First-principles data

[r2SCAN+U and HSE06] MnPtSbO6 (Pc) (remark: signs depend on the cell's orientation): e31 = 0.37 C/m², e32 = 0.39 C/m², e33 = -0.54 C/m², e35 = -0.11 C/m²
[r²SCAN] ThNCl (P4/nmm): clamped-ion dielectric permittivity ε(∞) = 5.45, ionic dielectric constant = 17.2, n = 2.33, n_max − n_min = 0.188, below-bandgap Fresnel reflectance = 0.160, electronic polarizability volume = 8.35 Å³ per formula unit
[r²SCAN] Sr₇Zr(BO₃)₆ (R3̄): ε_s = 10.8
[r2SCAN and r2SCAN+rVV10] AgMgGaSe3 (Cm): largest ω_LO among the polar modes = 333 cm-1
[r²SCAN] Ba₃ZnNb₂O₉ (P3̄m1): ε_s = 52.1 [experiment: Ba3ZnNb2O9 (phase not stated): static permittivity 39.5 (ceramic, microwave frequency)]
[r2SCAN+U] MgVO₃ (Cmcm): one-dimensional r.m.s. amplitude of vibration of magnesium atoms at 298 K = 0.081 Å, one-dimensional r.m.s. amplitude of vibration of vanadium atoms at 298 K = 0.073 Å, one-dimensional r.m.s. amplitude of vibration of oxygen atoms at 298 K = 0.103 Å
[r2SCAN and r2SCAN+rVV10] Ba₅As₂O₂ (Ima2) (remark: signs depend on the cell's orientation): ionic Pockels coefficient r23 = 3.39 pm/V, ionic Pockels coefficient r51 = 3.10 pm/V, ionic Pockels coefficient r33 = 1.48 pm/V, ionic Pockels coefficient r42 = 0.64 pm/V, ionic Pockels coefficient r13 = 1.54 pm/V
[r2SCAN + spin-orbit coupling] RuGa₂ (Fddd) (remark: The undoped crystal's own electrons and holes change the coefficient by 10 μV/K or more up to 10¹⁹ per cm³ at 600 K and up to 10¹⁹ at 900 K, and the second set's often at heavier doping and lower temperature too. Those values hang on the gap, and on giving electrons and holes the same relaxation time. HSE06 gives these bands a gap of 0.59 eV): intrinsic electrical conductivity in the c direction divided by the relaxation time at 300 K = 0.015 ×10¹⁸ per Ω m s, intrinsic electrical conductivity in the c direction divided by the relaxation time at 600 K = 0.49 ×10¹⁸ per Ω m s, intrinsic electrical conductivity in the c direction divided by the relaxation time at 900 K = 2.0 ×10¹⁸ per Ω m s